Calculated properties

r2SCAN+rVV10 run on paraguanajuatite (bismuth selenide), Cl-on-Se substitution, on the 6c site with 3 Bi neighbours at a mean 2.85 Å finished: nearest-neighbour distance dNN of Cl (neighbour: Bi), charge +1 = 2.93 Å, off-center distance of the Cl dopant, charge state +1 = 0.13 Å